Computed values

CdHgSeTe (R3m) / LDA (remark: without LO-TO splitting) / top zone-centre optical mode 180 cm⁻¹